r2SCAN predicts that Mn6Co5Ge (Cmmm) (remark: without LO-TO splitting) has a highest zone-center phonon frequency of 305 cm-1.